First-principles data

LAK with a full core hole on r2SCAN geometries predicts that an O atom (neighbours Zn at 1.96 Å (which has 4 O), Zn at 1.97 Å (3 O), Zn at 2.05 Å (4 O), Zn at 2.09 Å (4 O); 2.95 Å from the defect) at an O vacancy (charge 0; the missing O was bonded to 2 Ga and 1 Zn; nearest metals Ga at 1.6 Å, Ga at 1.8 Å, Zn at 2.5 Å, Zn at 3.0 Å and Zn at 3.4 Å) in Ga-Zn-O in the amorphous phase (Ga:Zn at. ratio 1:5) (1 eV broadening, energy scale calibrated to ZnO's measured peak) (remark: not checked against measurements; a learned potential made the glass) has an O K-edge absorption intensity at the top of peak 1 of 4 (as a cross section) of 1.11 Mb, a X-ray absorption cross-section σ at the 2nd of 4 O K-edge peaks of 0.78 Mb, a photoabsorption cross-section σ at the 3rd of 4 O K-edge peaks of 0.50 Mb and an oxygen K-edge X-ray absorption cross section at peak 4 of 4 of 0.54 Mb.
LAK with a full core hole on r2SCAN geometries predicts that an O atom (neighbours Ga at 1.83 Å (which has 4 O), Ga at 1.93 Å (4 O), Ga at 2.11 Å (5 O); 1.51 Å from the defect) at an O vacancy (charge +2; the missing O was bonded to 3 Ga; nearest metals Ga at 1.9 Å, Ga at 1.9 Å, Ga at 2.1 Å, Ga at 3.2 Å and Zn at 3.5 Å) in Ga-Zn-O in the amorphous phase (Ga:Zn at. ratio 2:1) (1 eV broadening, energy scale calibrated to ZnO's measured peak) (remark: not checked against measurements; a learned potential made the glass; includes a lasting rearrangement of the glass) has an O K-edge absorption intensity at the top of peak 1 of 2 (as a cross section) of 1.58 Mb and a X-ray absorption cross-section σ at the 2nd of 2 O K-edge peaks of 0.66 Mb.
r2SCAN with a full core hole gives an O atom (neighbours Zn at 1.96 Å (which has 4 O), In at 2.10 Å (6 O), Zn at 2.14 Å (4 O), In at 2.20 Å (6 O)) in amorphous InGaZnO$_4$ quenched at 270 K/ps (defect-free, quenched sample 6, 1 eV broadening, energy scale calibrated to ZnO's measured peak) (remark: not checked against measurements; a learned potential made the glass) an O K-edge absorption intensity at the top of peak 1 of 2 (as a cross section) of 0.98 Mb and a X-ray absorption cross-section σ at the 2nd of 2 O K-edge peaks of 1.01 Mb.
r2SCAN with a full core hole gives an O atom (neighbours Ga at 1.84 Å (which has 4 O), Ga at 1.88 Å (5 O), Ga at 1.94 Å (4 O)) in Ga-Zn-O in the amorphous phase (Ga:Zn at. ratio 5:1) (defect-free, quenched sample 1, 1 eV broadening, energy scale calibrated to ZnO's measured peak) (remark: not checked against measurements; a learned potential made the glass) an O K-edge absorption intensity at the top of peak 1 of 3 (as a cross section) of 1.32 Mb, a X-ray absorption cross-section σ at the 2nd of 3 O K-edge peaks of 0.95 Mb and a photoabsorption cross-section σ at the 3rd of 3 O K-edge peaks of 0.93 Mb.